Calculated properties

Within hybrid DFT (HSE06), an indium-for-magnesium substitution in MgZrRh (P4/nmm) (1 out of 18) is found to have a density of states N(E) averaged over approximately E$_F$ ± 0.4 eV of 0.432 states/eV per atom. Within rVV10, Pt substituting for Zr in 1T-ZrTe2 (P-3m1) (1 in 9) (remark: doubtful) is found to have a density of states N(E) averaged over approximately E$_F$ ± 0.4 eV of 0.348 states/eV per atom. Within HSEsol, ordered Hf$_3$In$_{0.5}$Al$_{0.5}$ (P4/mmm) is found to have a density of states N(E) averaged over approximately E$_F$ ± 0.4 eV of 0.660 states/eV per atom. Ag$_9$Zn$_2$Al (P4/mmm) was studied in r2SCAN-L, where its density of states N(E) averaged over approximately E$_F$ ± 0.4 eV equals 0.297 states/eV per atom. Within r2SCAN+D3(BJ)-ATM, ReMo3S6Se2 (Imm2, no. 44) is found to have a density of states N(E) averaged over approximately E$_F$ ± 0.4 eV of 0.262 states/eV per atom. A silver-for-magnesium substitution in MgScCu$_4$ (F$\bar{4}$3m) (25% Ag doping) was studied in AM05, where its density of states N(E) averaged over approximately E$_F$ ± 0.4 eV equals 0.515 states/eV per atom. TaNi$_3$ (P6$_3$/mmc) was studied in mBEEF, where its density of states N(E) averaged over approximately E$_F$ ± 0.4 eV equals 0.492 states/eV per atom. Within hybrid DFT (HSE06), a neutral vacant palladium site in Hf$_3$Pd$_4$Ge$_2$Si$_2$ (C2/m) (simulation box of 33 atoms) is found to have a density of states N(E) averaged over approximately E$_F$ ± 0.4 eV of 0.245 states/eV per atom. An indium-for-magnesium substitution in MgLa$_2$Ir$_3$Ge$_4$ (P$\bar{4}$m2) (1 out of 4) was studied in DFT (r2SCAN), where its density of states N(E) averaged over approximately E$_F$ ± 0.4 eV equals 0.547 states/eV per atom. A neutral Ru vacancy (next to 6 Al and 3 U) in URuAl (P-62m) (27-atom cell) was studied in TASK, where its density of states N(E) averaged over approximately E$_F$ ± 0.4 eV equals 1.244 states/eV per atom, its spin polarization near E$_F$ equals 51.69 %, its net spin magnetic moment per cell equals 19.38 μB and its largest single-site spin moment (m$_{max}$) equals 2.238 μB. A hafnium-for-nickel substitution in LaNiO$_3$ (R$\bar{3}$c) (25% Hf doping) was studied in hybrid DFT (HSE06), where its density of states N(E) averaged over approximately E$_F$ ± 0.4 eV equals 0.000 states/eV per atom, its net spin magnetic moment per cell equals 4 μB and its largest single-site spin moment (m$_{max}$) equals 1.674 μB. A neutral Pt vacancy (site 1 of 3) in Pt5NiGe4 (Amm2) (30-atom cell) was studied in hybrid DFT (HSE06), where its density of states N(E) averaged over approximately E$_F$ ± 0.4 eV equals 0.302 states/eV per atom. Hf$_2$Mo$_3$Ge$_4$ (P2$_1$/c) was studied in DFT (PBEsol), where its density of states N(E) averaged over approximately E$_F$ ± 0.4 eV equals 0.622 states/eV per atom, its modulus of rigidity (Hill average) equals 82.22 GPa, its Young's modulus (Voigt–Reuss–Hill average) equals 215.2 GPa, its Poisson's ratio ν$_H$ in the Hill approximation equals 0.309, its polycrystalline longitudinal elastic wave velocity v$_l$ equals 5.268 km/s and its polycrystalline shear wave velocity equals 2.772 km/s. A neutral vacant titanium site (next to 8 Al and 4 Ti) in Ti$_3$Nb$_3$Al$_{10}$ (Cmmm) (simulation box of 32 atoms) was studied in DFT (r2SCAN), where its density of states N(E) averaged over approximately E$_F$ ± 0.4 eV equals 0.530 states/eV per atom. Within DFT (PBEsol), Fe8Co4Si3Ge (P-43m) is found to have a density of states N(E) averaged over approximately E$_F$ ± 0.4 eV of 0.598 states/eV per atom, a spin polarization near E$_F$ of 6.74 %, a largest single-site spin moment (m$_{max}$) of 2.646 μB and an alloy formation enthalpy from the F$\bar{4}$3m parent compounds Fe$_2$CoGe and Fe$_2$CoSi of 1.817 meV per atom. A neutral Si vacancy in VSi2 (I4/mmm) (27-atom cell) was studied in DFT-LDA, where its density of states N(E) averaged over approximately E$_F$ ± 0.4 eV equals 0.573 states/eV per atom.